Ga₄In₂O₉ (C2/m, monoclinic) by the study of doping limits (r2SCAN, against HSE06's band edges) -> p-type doping limit above the valence-band top 0.84 eV, n-type doping limit below the conduction-band bottom -1.46 eV